Computed values

TM gives Ti3Mo3PtAl [R3] an enthalpy of formation of -0.4 eV atom⁻¹.
r²SCAN+SOC gives InSb3N2As2 [P3m1] an enthalpy of formation of 0.4 eV atom⁻¹.